Formula; Theory; Remark; Energy change of the surface reaction, each species adsorbed on its own [eV]
N2H4* + F* → NH2NH* + HF* on Ir(100); RPBE//rev-vdW-DF2; not checked against measurements; -0.10